{"compound": "Ag2BeSiSe4", "space_group": "I-4", "system": "(103) surface", "method": "DFT (r2SCAN)", "surface energy γ [J/m²]": 0.45}
{"compound": "GaAgTeSe(011) slab", "space_group": "I2_12_12_1", "method": "r2SCAN+rVV10", "surface energy γ [J/m²]": 0.42}